When ZrTa3Al2 [No. 42] is calculated with PBEsol, the heat of formation is -0.17 eV atom⁻¹. When TaTiW2 [No. 47] (3:3 superlattice) is calculated with r2SCAN, the Ta–neighbour distance averaged over the 8 closest atoms is 2.787 angstrom. We ran PBEsol on Ag2ZnCdInGa [Pm] (2 + 2 superlattice) (remark: doubtful: the cells may differ in a second way, such as a distortion that only some of them made, so their differences needn't come from the stated change) and found that its V/N is 18.3 A^3/atom. When Pb2CdSnSe4 [No. 10] is calculated with SOGGA, the V/N is 25.9 A^3/atom.